transition-state theory on rev-vdW-DF2//r²SCAN+rVV10 predicts that the reaction O-GaEt2* + H2O → O-GaEt(OH)* + C2H6 (co-reactant's ligand exchange; following O-H* + GaEt3 → O-GaEt2* + C2H6; the grafted Ga is bonded to one O and one OH of the surface) on hydroxylated bixbyite In2O3(111) surface with a bridging OH density of 3.4 nm⁻² (A = 1.78 nm² per surface cell) (remark: r2SCAN+rVV10 missed its lab check on barriers; a higher saddle may lie on the way; the barrier may be largely the molecule's release from another site) has a log10 of the rate coefficient in s⁻¹ for crossing the barrier out of the adsorbed state at 400 °C of 4.8. r²SCAN predicts that migration of the P interstitial in rhombohedral LaAlO3 (path: the lowest for long-range travel, charge -1) (remark: rough, as the host's stress is far from linear; depends on the cell's size; a rival form or path lies close; not checked against measurements) has a migration barrier at a hydrostatic volumetric strain of -1.5% of 1.358 eV, a migration barrier at a hydrostatic volumetric strain of +1.5% of 1.132 eV and an Em under [100] uniaxial stress at -1% strain (most favourable orientation) of 1.394 eV. r²SCAN+rVV10 gives layered hexagonal (held flat) GaN with Be on 16.7% of the cation sites and Si on 16.7% of the cation sites (stress-free, one quasi-random Ga32Be8Si8N48 cell) an average Bader charge of Ga of 1.70 e, an average Bader charge of Be of 1.74 e, an average Bader charge of Si of 3.13 e and an average Bader charge of N of -1.95 e. HSE predicts that F on O's site next to W on Hf's site in HfZrO4 (Pc) (polar orthorhombic phase, Hf and Zr in alternate (001) planes, charge 0, spin 3/2, on the O site with 2 Hf and 1 Zr at a mean 2.11 Å, about C1 symmetry, nucleus: O with 2 Zr at 2.01 to 2.14 Å and 1 W at 2.06 Å, 2.06 Å from the atom with the most spin) (remark: the sign means little, as η is near 1) has an e²qQ/h for ¹⁷O of -2.13 MHz and a ηQ of 1.